* Ga₂S₂Te (#166): rev-vdW-DF2 density of states within about 0.2 eV of the Fermi level 0.252 states/eV per atom, shear modulus (Hill average) 15.57 GPa, Young's modulus (Hill average) 41.49 GPa, elastic constant C11 109.6 GPa, elastic constant C12 46.84 GPa, elastic constant C13 19.58 GPa
* CoCu (#129), at 10 GPa: r2SCAN meta-GGA density of states within about 0.2 eV of the Fermi level 0.567 states/eV per atom, mean Fermi velocity 4.607 10⁵ m/s, spin polarisation near the Fermi level -53.79 %, largest spin moment on one atom 1.796 μB, enthalpy relative to the P-3m1 structure 41.01 meV/atom
* C₇H₁₀O₅ (#1), at 1 GPa: mBJ calculated band gap 6.76 eV
* HfS₃ (hafnium trisulfide) (#11), -1.5% uniaxial strain along [100]: HSE06+D3 mean electron effective mass 0.59 electron masses
* delta-dinickel silicide, -1.5% biaxial strain in the (100) plane: HSE06 hybrid DFT calculated band gap 0.00 eV [experiment: unstrained Ni2Si (Pnma): band gap 0 eV (metallic, no gap)]
* Ti4PdCu (I422): optB88-vdW density of states within about 0.2 eV of the Fermi level 1.456 states/eV per atom
* Y2CoNi4Si3 (P-4m2), at 2 GPa: r2SCAN meta-GGA volume 14.5 Å³ per atom
* BaCa₃Pd₆Cu₂ (#160): MACE-MPA-0 (machine-learned potential) formation energy -0.57 eV per atom
* Rb3NbO8 (I-42m): PBEsol+DMFT largest lasting moment of a d shell in the paramagnet 0.000 μB, largest instantaneous moment of a d shell 1.302 μB
* TiMo₇ (#65): EAM (force field) bulk modulus 234 GPa
* AgScS₂ (#156): PET-OMat-S (machine-learned potential) volume 21.1 Å³ per atom
* InGaCdO₄ (#160), on the lattice of InGaZnO4: DFT (PBEsol) (remark: without LO-TO splitting) highest zone-center phonon frequency 708 cm⁻¹